According to ωB97M-V/SMD//B3LYP-D4, the third transition state in the aqueous cleavage of the Mo-N bond of MoO2(OH)-NHMoO2OH (a cluster model of the oxidised surface of a nitride of Mo) by H2O2 (keeping its O-O bond) (3 further explicit waters, etchant at 1 mol/L, a path on which the metal first binds the new group; at this point: Mo-N breaks) has a Wiberg bond index of the Mo–N bond to the leaving group of 0.05, an IAO-derived charge of the molybdenum center of 1.89 e and an IAO partial charge of the leaving nitrogen atom of -0.93 e.